TiW [P2_1/m, #11], (001)-plane biaxial strain: +1% by r²SCAN → cell volume per atom 16 Å³ per atom
B2 WMo by GGA-PBEsol → bulk elastic modulus 302 GPa
MgCdZnO3 [P2_1, #4], (001)-plane biaxial strain: -3% by vdW-DF-C09 → m_e* 0.20 mₑ
Pb3Sn2S2Se3 [R3m, #160], (001)-plane biaxial strain: -1.5% by GGA-PBEsol → elastic strain energy 2.838 meV atom⁻¹, average in-plane stress (tensile positive) -1.164 GPa
Na2ScBiSb [P4/nmm, #129], under 2 GPa pressure by GGA-PBEsol → DOS near E_F (about ±0.2 eV) 0.863 states/eV per atom
Ti3MoCN [Imm2, #44], [010] axis strained uniaxially by +1.5% by CHGNet 0.3.0 (machine-learned potential) → elastic strain energy 1.972 meV atom⁻¹, uniaxial normal stress (compression negative) 3.219 GPa
Ta3VO10 [Amm2, #38], (100)-plane biaxial strain: +0.75% by GGA-PBE → unit-cell parameter a 7.072 angstrom, cell parameter along the b axis 7.160 angstrom, unit-cell edge length c 9.417 angstrom, volumetric mass density 5.249 g/cm^3, mean distance to the closest neighbouring atom 1.834 angstrom, d_min(V–first shell) 1.736 angstrom
HfTi3Si4 [Pmmm, #47], [010] axis strained uniaxially by -1% by GGA-PBEsol → cell volume per atom 15 Å³ per atom
NbTaC2 [P4/mmm, #123], with the lattice vectors of ZrTaC2 by GGA-PBEsol → elastic constant C13 101.3 GPa, elastic constant C33 557.3 GPa, elastic constant C44 162.4 GPa, polycrystalline Poisson's ratio ν (Hill average) 0.196, longitudinal wave velocity of the polycrystalline aggregate 6.898 km/s, polycrystalline transverse sound velocity 4.242 km/s
NbRu [P4/mmm], -1% uniaxial strain along [110] by SevenNet-0 (machine-learned potential) (remark: without LO-TO splitting) → top zone-centre optical mode 57 cm⁻¹
ScTeCl, freestanding sheet, uniaxially strained by +2% along a shortest lattice vector by GGA-PBEsol → calculated band-gap energy 2.0 eV
cubic PbHfO3 [Pm-3m] by GGA-PBE → bulk elastic modulus 167 GPa [lab value: PbHfO3 (orthorhombic perovskite, Pbam): bulk modulus = 142 GPa]
SnBiF [P-6m2, #187] by r²SCAN → DOS near E_F (about ±0.2 eV) 0.433 states/eV per atom, average band velocity magnitude at E_F 7.922 10⁵ m/s
In9Al2GaTe3Se9 [P31m], +1% biaxial strain in the (0001) plane by MACE-MPA-0+D3(BJ) (machine-learned potential) → cell volume per atom 31 Å³ per atom
Mg6CoNi2 [P2, #3] by GGA-PBEsol → DOS near E_F (about ±0.4 eV) 0.650 states/eV per atom, degree of spin polarisation around E_F -24.54 %, highest spin moment of any atom 0.846 μB
YSc2Al2N5 [Immm, #71] by SevenNet-0 (machine-learned potential) (remark: without LO-TO splitting) → top zone-centre optical mode 729 cm⁻¹